First-principles data

Formula	Symmetry	Case	Theory	Remark	Result
LuCuSi	No. 194	(11-20)-oriented surface, 6.1-Å-thick slab	r2SCAN	-	average nearest-neighbor distance 2.516 Å; slab thickness d between the centres of the outermost atoms 4.277 Å; shortest nearest-neighbor distance 2.328 Å
CaPtSi	No. 14	(010)-oriented surface, 8.6-Å-thick slab	r2SCAN	-	average nearest-neighbor distance 2.531 Å; slab thickness d between the centres of the outermost atoms 7.465 Å; shortest nearest-neighbor distance 2.290 Å
Ti₂Cr	No. 139	(101)-oriented surface, 14.5-Å-thick slab	r2SCAN	-	average nearest-neighbor distance 2.500 Å; slab thickness d between the centres of the outermost atoms 13.42 Å; shortest nearest-neighbor distance 2.408 Å
SrLa4Se5	I4/mmm	(100) surface, 8.5 Å film	r2SCAN	-	average nearest-neighbor distance 3.000 Å; slab thickness d between the centres of the outermost atoms 6.680 Å; shortest nearest-neighbor distance 2.943 Å
Zn₆S₅Se	No. 157	(10-10)-oriented surface, 17.2-Å-thick slab	HSE06	-	average nearest-neighbor distance 2.327 Å; slab thickness d between the centres of the outermost atoms 15.72 Å; shortest nearest-neighbor distance 2.245 Å
CuMoO4-III	P-1	(100) surface, 13.9 Å film	r2SCAN	not the ground state	average nearest-neighbor distance 1.800 Å; slab thickness d between the centres of the outermost atoms 14.55 Å; shortest nearest-neighbor distance 1.706 Å
WCrFeAl	F-43m	(110) surface, 6.2 Å film	PBEsol	-	average nearest-neighbor distance 2.468 Å; slab thickness d between the centres of the outermost atoms 4.531 Å; shortest nearest-neighbor distance 2.417 Å
LaNiGa3	I-4m2	(100) surface, 8.4 Å film	r2SCAN	-	average nearest-neighbor distance 2.545 Å; slab thickness d between the centres of the outermost atoms 7.209 Å; shortest nearest-neighbor distance 2.379 Å
PdNi3	C2/m	(010) surface, 5.2 Å film	PBEsol	-	average nearest-neighbor distance 2.402 Å; slab thickness d between the centres of the outermost atoms 3.990 Å; shortest nearest-neighbor distance 2.358 Å
Heusler NbCo2Al	Fm-3m	(110) surface, 4.2 Å film	PBEsol	-	average nearest-neighbor distance 2.381 Å; slab thickness d between the centres of the outermost atoms 2.230 Å; shortest nearest-neighbor distance 2.336 Å
IrRhGe₄	No. 141	(100)-oriented surface, 8.3-Å-thick slab	r2SCAN	-	average nearest-neighbor distance 2.501 Å; slab thickness d between the centres of the outermost atoms 6.303 Å; shortest nearest-neighbor distance 2.479 Å
Y3Ag2In	P4/mmm	(101) surface, 10.3 Å film	r2SCAN	-	average nearest-neighbor distance 3.083 Å; slab thickness d between the centres of the outermost atoms 8.828 Å; shortest nearest-neighbor distance 2.971 Å
Ag₂SeO₄	No. 70	(001)-oriented surface, 9.4-Å-thick slab	HSE06	-	average nearest-neighbor distance 1.855 Å; slab thickness d between the centres of the outermost atoms 8.239 Å; shortest nearest-neighbor distance 1.644 Å
NiBiSe	-	slab model of the (001) surface, thickness ~9 Å, Sb replacing the outermost Bi atoms	PBEsol	-	average nearest-neighbor distance 2.436 Å; separation of the outermost nuclei along the surface normal 7.466 Å; distance from a substituted site to the nearest host atom in the film 2.525 Å
MnGaB	No. 65	(110)-oriented surface, 5.5-Å-thick slab	r2SCAN	-	average nearest-neighbor distance 2.082 Å; slab thickness d between the centres of the outermost atoms 4.743 Å; shortest nearest-neighbor distance 1.708 Å
Ba₃Al₂Sn₂	No. 71	(100)-oriented surface, 9.1-Å-thick slab	r2SCAN	-	average nearest-neighbor distance 3.056 Å; slab thickness d between the centres of the outermost atoms 7.369 Å; shortest nearest-neighbor distance 2.533 Å
Mg₇Pd₂Ag	No. 156	(11-20)-oriented surface, 9.2-Å-thick slab	r2SCAN	-	average nearest-neighbor distance 2.666 Å; slab thickness d between the centres of the outermost atoms 8.335 Å; shortest nearest-neighbor distance 2.582 Å
WMo6	I4/mmm	(001) surface, 11.0 Å film	r2SCAN	-	average nearest-neighbor distance 2.667 Å; slab thickness d between the centres of the outermost atoms 9.127 Å; shortest nearest-neighbor distance 2.621 Å
GdTlSe₂	No. 166	(11-20)-oriented surface, 4.1-Å-thick slab	PBEsol	-	average nearest-neighbor distance 2.808 Å; slab thickness d between the centres of the outermost atoms 2.129 Å; shortest nearest-neighbor distance 2.716 Å
SrPt₂Ge	No. 194	(10-10)-oriented surface, 11.3-Å-thick slab	r2SCAN	-	average nearest-neighbor distance 2.667 Å; slab thickness d between the centres of the outermost atoms 9.875 Å; shortest nearest-neighbor distance 2.482 Å
MgScHf	-	slab model of the (100) surface, thickness ~8 Å, In replacing the outermost Mg atoms	PBEsol	-	average nearest-neighbor distance 2.994 Å; separation of the outermost nuclei along the surface normal 6.456 Å; distance from a substituted site to the nearest host atom in the film 3.052 Å
Ta₅Fe	No. 123	(110)-oriented surface, 9.0-Å-thick slab	r2SCAN	-	average nearest-neighbor distance 2.677 Å; slab thickness d between the centres of the outermost atoms 6.787 Å; shortest nearest-neighbor distance 2.549 Å
Y₂Rh₂Au	No. 127	(101)-oriented surface, 10.1-Å-thick slab	r2SCAN	-	average nearest-neighbor distance 2.694 Å; slab thickness d between the centres of the outermost atoms 9.209 Å; shortest nearest-neighbor distance 2.558 Å
BaPb₃	No. 166	(0001)-oriented surface, 22.9-Å-thick slab	r2SCAN	-	average nearest-neighbor distance 3.371 Å; slab thickness d between the centres of the outermost atoms 20.06 Å; shortest nearest-neighbor distance 3.175 Å
CdZn₃Se₂Te₂	No. 160	(11-20)-oriented surface, 4.2-Å-thick slab	HSE06	-	average nearest-neighbor distance 2.487 Å; slab thickness d between the centres of the outermost atoms 2.727 Å; shortest nearest-neighbor distance 2.386 Å
Pt₄Pd₅Zn₄	No. 87	(110)-oriented surface, 6.8-Å-thick slab	r2SCAN	-	average nearest-neighbor distance 2.575 Å; slab thickness d between the centres of the outermost atoms 5.922 Å; shortest nearest-neighbor distance 2.503 Å
RuAl₆Si₂	No. 189	(10-10)-oriented surface, 11.7-Å-thick slab	r2SCAN	-	average nearest-neighbor distance 2.501 Å; slab thickness d between the centres of the outermost atoms 9.854 Å; shortest nearest-neighbor distance 2.432 Å
Ca3InN3	Cmcm	(001) surface, 5.0 Å film	HSE06	-	average nearest-neighbor distance 2.198 Å; slab thickness d between the centres of the outermost atoms 2.917 Å; shortest nearest-neighbor distance 2.124 Å
Sc₅Co₄Ga	No. 123	(110)-oriented surface, 6.6-Å-thick slab	r2SCAN	-	average nearest-neighbor distance 2.674 Å; slab thickness d between the centres of the outermost atoms 4.695 Å; shortest nearest-neighbor distance 2.577 Å
V₃W₆Cr₂	-	slab model of the (110) surface, ca. 8 Å thick, in the ordered crystal's own setting, outermost Cr sites occupied by Mo	PBEsol	-	average nearest-neighbor distance 2.539 Å; separation of the outermost nuclei along the surface normal 7.726 Å; distance from a substituted site to the nearest host atom in the film 2.512 Å
TiPd2	I4/mmm	(001) surface, 12.9 Å film	r2SCAN	-	average nearest-neighbor distance 2.666 Å; slab thickness d between the centres of the outermost atoms 11.40 Å; shortest nearest-neighbor distance 2.646 Å
AgCu₂Al	No. 59	(100)-oriented surface, 12.9-Å-thick slab	r2SCAN	-	average nearest-neighbor distance 2.595 Å; slab thickness d between the centres of the outermost atoms 10.98 Å; shortest nearest-neighbor distance 2.552 Å